Computed values

Crystal, System, Functional, Remark, N 1s ΔEB vs. gas-phase Mo(NMe2)4 N bonded to 2 C and Mo [eV]
F/a-SiO2 at 4.1 F atoms nm⁻², "N atom (in C8H24MoN4; bonded to 2 C and Mo, and to Si of the surface) of reacted Mo(NMe2)4 (inserted into a surface Si-O bond), adsorption density 0.69 nm⁻²", PBEsol ΔSCF on r2SCAN+rVV10 geometries, "not checked against measurements; one small patch, and a learned potential made the glass; the surface is metastable, as it has a lower form; other products may be lower", 1.86